[PBE0-D3(BJ)//ωB97X-D3(BJ)] the gas-phase dissociative ionization e⁻ + IrCp(NCMe) → IrCp + MeCN⁺ + 2 e⁻, NCMe: acetonitrile (remark: not checked against measurements): thermochemical threshold at 0 K = 13.69 eV